Computed values

HfZr7C2N6 (Pm) by DFT-PBEsol -> energy of formation -1.74 eV per atom
monoclinic In₂Al₂BP₅ (Cm, monoclinic) by DFT-PBE -> energy of formation -0.29 eV per atom
trigonal WRb₂Cs₂SeO₆ (P3, trigonal) by DFT-PBE (remark: doubtful: it includes the strain energy of another functional's geometry) -> energy of formation -1.59 eV per atom
monoclinic AlSc₄YN₆ (C2/m, monoclinic) by DFT-r2SCAN -> energy of formation -1.94 eV per atom
triclinic Ag₃NaGe₂S₆ (P1, triclinic) by AM05 (remark: doubtful: it includes the strain energy of another functional's geometry) -> energy of formation -0.32 eV per atom
Ba2TiSnO6 (P4/mmm) by DFT-r2SCAN -> energy of formation -2.98 eV per atom
orthorhombic NiCoGeSi (Pmn2₁, orthorhombic) by PW91 (remark: doubtful: it includes the strain energy of another functional's geometry) -> energy of formation -0.39 eV per atom
tetragonal Fe₂LaSi₂ (I4/mmm, tetragonal) by DFT-PBE -> energy of formation -0.62 eV per atom
rhombohedral NbTaLiKO₆ (R3, rhombohedral) by DFT-PBEsol -> energy of formation -2.66 eV per atom
rhombohedral GaInLi₃ (R3m, rhombohedral) by DFT-PBEsol -> energy of formation -0.32 eV per atom
monoclinic Sn₄S₅Te₂Se (Cm, monoclinic) by DFT-PBEsol -> energy of formation -0.33 eV per atom
orthorhombic MoNbSe₄ (Pmmn, orthorhombic), 2D sheet, layer number N = 1 by DFT (LDA) (remark: doubtful: it includes the strain energy of another functional's geometry) -> energy of formation -0.71 eV per atom
monoclinic AlScLa₂O₆ (Cm, monoclinic) by DFT-PBEsol -> energy of formation -3.39 eV per atom
monoclinic NiPdSi₂ (P2₁/m, monoclinic) by DFT-PBEsol -> energy of formation -0.59 eV per atom
BiSb3Se6 (R3m) by DFT (LDA) -> energy of formation -0.25 eV per atom
C40 TaSi₂ by DFT-r2SCAN (remark: doubtful: it includes the strain energy of another functional's geometry) -> energy of formation -0.45 eV per atom [expt.: formation enthalpy -119.2 kJ/mol (hexagonal)]
TiWTe8 (P422) by DFT-PBEsol -> energy of formation -0.20 eV per atom
orthorhombic SnTiGe₄Si₂O₁₆ (Pmm2, orthorhombic) by DFT (LDA) (remark: doubtful: it includes the strain energy of another functional's geometry) -> energy of formation -2.46 eV per atom
rhombohedral InAlGa₂O₆ (R3, rhombohedral) by DFT-PBEsol -> energy of formation -2.14 eV per atom
WNbO4 (Cmmm) by DFT-r2SCAN -> energy of formation -2.35 eV per atom
monoclinic C₂GeSi₅ (Cm, monoclinic) by DFT-PBE -> energy of formation 0.44 eV per atom
cubic PbGe (F-43m, cubic) by DFT-r2SCAN (remark: doubtful: it includes the strain energy of another functional's geometry) -> energy of formation 0.25 eV per atom
ZrO2 (P42/nmc) by DFT-PBE -> energy of formation -3.42 eV per atom [expt.: ZrO2 (phase not stated): formation enthalpy -258.2 kcal/mol (298 K)]
tetragonal Pt₂LaSi₂ (P4/nmm, tetragonal) by PET-MAD-S 1.6 (machine-learned potential) -> energy of formation -1.19 eV per atom
cubic ZnLi₂Cl₄ (Fd-3m, cubic) by DFT-PBE -> energy of formation -1.55 eV per atom
orthorhombic ZrAs₂ (Pnma, orthorhombic) by TPSS (remark: doubtful: it includes the strain energy of another functional's geometry) -> energy of formation -0.92 eV per atom
trigonal Ga₂NAs (P3m1, trigonal) by DFT-PBEsol -> energy of formation -0.11 eV per atom
orthorhombic NbTa₂Ge₆ (C222, orthorhombic) by DFT-PBE -> energy of formation -0.26 eV per atom
monoclinic TiHfSe₂Te₂ (P2/m, monoclinic) by DFT-PBE (remark: doubtful: it includes the strain energy of another functional's geometry) -> energy of formation -0.99 eV per atom
1T-TaSe₂ (P-3m1, trigonal) by rev-vdW-DF2 (remark: doubtful: it includes the strain energy of another functional's geometry) -> energy of formation -0.79 eV per atom
Na2Li2Ta3NbO12 (R3) by MACE-MPA-0 (machine-learned potential) -> energy of formation -2.77 eV per atom
monoclinic MoTi₃ZrHfN₆ (Cm, monoclinic) by PET-OMat-S (machine-learned potential) -> energy of formation -1.53 eV per atom